Calculated properties

With B2GP-PLYP-D3(BJ)//ωB97X-D3(BJ), we obtain for gaseous GaCl2(iPr-amd) (name: dichloro(N,N'-diisopropylacetamidinato)gallium) (remark: not checked against measurements) a vertical ionization energy of 8.39 eV, an adiabatic ionization energy of 8.06 eV, an EA (adiabatic) of 0.21 eV and a vertical detachment energy of the anion of 2.08 eV. With LAK on r2SCAN geometries, we obtain for a Ga atom (with a share of the trapped electrons; neighbours O at 1.88, 2.01, 2.04 and 2.34 Å; nearest metal Ga at 2.64 Å; 1.67 Å from the defect) at an O vacancy (charge 0; the missing O was bonded to 3 Ga; nearest metals Ga at 1.7 Å, Ga at 1.7 Å, Ga at 2.1 Å, Ga at 3.1 Å and Ga at 3.2 Å) in amorphous Ga2O3 (remark: such values missed their lab check; a learned potential made the glass) a NQCC C_Q for Ga-71 of -28.0 MHz and an EFG asymmetry parameter η of 0.20. Calculations on the etch step (*N)2(*NH)SiF + HCl(g) → (*N)(*NH)SiClF + *NH (HCl breaking the Si-N back bond (to *N)) on β-Si3N4(0001) with 6.0 OH and 6.0 NH per nm² (1.50 nm² cell) with HSE06-D3(BJ)//r2SCAN+rVV10 with a CCSD(T) cluster correction (remark: r2SCAN+rVV10 missed its lab check on barriers; the surface is metastable, as it has a lower form) yield an E_act (adsorbed reactants → TS) of 1.79 eV. With r2SCAN+rVV10//rev-vdW-DF2, we obtain for the reaction MoH2Cp2* → MoH2(Cp)* + (Cp)* on Mo(110) precovered with 11.4 O per nm² (1.75 nm² cell) (remark: the same calculation in rev-vdW-DF2 missed its lab check on clean surfaces' barriers; an adsorbate's ring lies on the surface, and has nearly left its metal; the layer has a lower arrangement that the search missed; the barrier may be far too high, as the path may not begin at the reactant's lowest pose; the saddle has no imaginary mode on a rigid slab; the layer rearranges into a higher form than its reference, and a lower one may exist) an E_a from the adsorbed reactant of 0.83 eV. With HSE06 ΔSCF on r2SCAN geometries, we obtain for an O atom (of a hydroxyl; neighbours Ga at 1.88 Å (which has 5 O), Zn at 2.01 Å (3 O); H at 0.969 Å; 0.97 Å from the defect) at interstitial H (charge -1; as a hydroxyl; nearest metals Ga at 2.4 Å, Zn at 2.5 Å, Zn at 3.1 Å, Ga at 3.1 Å and Zn at 3.2 Å) in amorphous gallium zinc oxide with an atomic Ga:Zn ratio of 2:1 (remark: a learned potential made the glass; it may ionize in a larger cell; metals trap two of the electrons; without the cell's charged background, about 0.2 eV higher per unit of positive charge) an E_B(O 1s) − ⟨E_B(O 1s, defect-free film)⟩ of 0.56 eV. With binary-encounter-Bethe (BEB) theory on G0W0 levels//ωB97X-D3(BJ), we obtain for gaseous Ir(SiH3)(CO)3 (name: tricarbonyl(silyl)iridium) (remark: not checked against measurements) an electron collisional ionisation rate coefficient in a Maxwellian plasma with kT_e = 2 eV of 7.3e-16 m³/s, an electron collisional ionisation rate coefficient in a Maxwellian plasma with kT_e = 3 eV of 5.1e-15 m³/s, an electron collisional ionisation rate coefficient in a Maxwellian plasma with kT_e = 5 eV of 3e-14 m³/s and an electron collisional ionisation rate coefficient in a Maxwellian plasma with kT_e = 10 eV of 1.4e-13 m³/s. With rev-vdW-DF2//r2SCAN+rVV10, we obtain for SiH₂Cl₂ on the bare GaSb(110) surface (coverage 0.63 per nm², reacted: split into SiH2Cl (on Sb) and Cl (on Ga), 1 Si-Cl bond opened) (remark: the same calculation in r2SCAN+rVV10 missed its lab check; other products may be lower) a reactive adsorption energy E_ads vs. gas-phase adsorbate (more negative = stronger binding) of -0.77 eV. Calculations on diffusion of the Ru vacancy along the coincidence interface of RuAl(110) with O-terminated α-quartz SiO2(0001) (matched at 10:6 surface cells, rotated by 0°, SiO2 strained by 1.1% and -1%) with DFT-r2SCAN (remark: this method missed its lab check; an idealized interface; the host has moments that may be an artifact; not relaxed in its magnetic state; the interface was relaxed in a higher electronic state) yield an E_m along [001] of 5.04 eV. With DFT-HSE06, we obtain for the Mg_Hf–Ta_Hf complex in ordered Hf₀.₅Zr₀.₅O₂ (Pc) (polar orthorhombic phase, Hf and Zr in alternate (001) planes, charge 0, spin 1/2, about C1 symmetry, nucleus: O with 2 Zr at 2.05 to 2.13 Å and 1 Hf at 2.15 Å, 2.8 Å from the atom with the most spin) a p-orbital spin population in the atom's PAW sphere of 0.019 electrons. With r2SCAN ΔSCF on r2SCAN+rVV10 geometries, we obtain for a C atom (in C4H12N, which has no bond to the surface; bonded to 2 H and 2 C; one of 2 alike) of reacted BuNH2 (turned into C4H12N (with H from the slab, with no bond to the surface)) on hydroxylated anatase TiO₂(001) surface (4.7 terminal OH/nm²) (coverage 0.78 per nm²) (remark: not checked against measurements; the real surface's full reconstruction is left out; other products may be lower) a core-level C 1s binding-energy shift (relative to C bonded to 2 H and 2 C in gaseous BuNH2, a mean over 2 such atoms) of 0.13 eV, an initial-state part of the C 1s shift (relative to C bonded to 2 H and 2 C in gaseous BuNH2, a mean over 2 such atoms) of 1.10 eV and a final-state (screening) part of the C 1s shift (relative to C bonded to 2 H and 2 C in gaseous BuNH2, a mean over 2 such atoms) of -0.97 eV. Calculations on a Zn atom (bonded to 4 O; 3.59 Å from the defect) at an O vacancy (charge +2; the missing O was bonded to 1 In, 1 Ga and 1 Zn; nearest metals Zn at 1.9 Å, In at 2.2 Å, Zn at 2.5 Å, Ga at 3.1 Å and Zn at 3.4 Å) in amorphous InGaZnO₄ quenched at 270 K/ps with DFT-r2SCAN (remark: such values missed their lab check; a learned potential made the glass; includes a lasting rearrangement of the glass) yield a ⁶⁷Zn NMR quadrupolar coupling parameter C_Q of -20.1 MHz and an EFG asymmetry parameter η of 0.77. With DFT-HSE06, we obtain for Cu_Ge in germanium-I (at the measured lattice, charge 0, spin 1/2, about Cs symmetry, nucleus: Ge with 4 Ge at 2.45 to 2.46 Å, 6.17 Å from the atom with the most spin, mean of 2 alike) (remark: probably depends on the cell's size; sensitive to the k-mesh; rough, as it's sensitive to the k-mesh; the isotropic part lacks core polarization) a smallest-magnitude principal value of the ⁷³Ge hyperfine tensor of -1.13 MHz, a ⁷³Ge hyperfine principal value A_2 (ordered by magnitude) of -1.33 MHz and a largest-magnitude principal value of the ⁷³Ge hyperfine tensor of -7.46 MHz. With r2SCAN on HSE06 geometries, we obtain for the B_Si–Liᵢ complex in quartz (silicon(IV) oxide) (P3₂21) (charge +1, spin 1/2, about C1 symmetry, nucleus: B with 3 O at 1.35 to 1.41 Å, part of the defect, 2.49 Å from the atom with the most spin) (remark: in a test radical the isotropic part was over 25% off the all-electron value) a ¹¹B Fermi contact term A_iso of -0.57 MHz and a b(¹¹B) (A∥ = a + 2b) of 1.14 MHz. Calculations on the Ag_Zn–Cl_S complex in sphalerite (zinc monosulfide) (in its lowest form at each charge) with DFT-HSE06 (remark: not checked against measurements) yield a variation in defect formation energy with Fermi level at the top of the valence band, charge state +1, isotropic volume change of -1.5% of 100 meV, a variation in defect formation energy with Fermi level at the top of the valence band, charge state +1, isotropic volume change of +1.5% of -99 meV, a change in defect formation energy at -2% biaxial strain in the (001) plane, most favorable orientation, charge state +1, Fermi level at the VBM of 107 meV, a change in defect formation energy at +2% biaxial strain in the (001) plane, most favorable orientation, charge state +1, Fermi level at the VBM of -90 meV, a strain-induced shift in formation energy for the lowest-energy defect orientation, uniaxial stress along [110], -1% strain, q = +1, E_F = E_VBM of 40 meV and a strain-induced shift in formation energy for the lowest-energy defect orientation, uniaxial stress along [110], +1% strain, q = +1, E_F = E_VBM of -36 meV. Calculations on gaseous GeMeEt (name: ethyl(methyl)germanium) with binary-encounter-Bethe (BEB) theory on Hartree-Fock orbitals with an ωB97M-V threshold (remark: this method missed its lab check) yield a peak value of the total electron ionisation cross-section Q_ion of 12.6 Å². With rev-vdW-DF2, we obtain for RuH₂(PF₃)₄ on RuAl(100) with Al termination and an H precoverage of 13.6 per nm² (1.61 nm² cell) (remark: this method missed its lab check on clean surfaces; an adsorbed state may be short-lived; it may split as it lands) an adsorbate binding energy (negative = attractive) of -1.43 eV.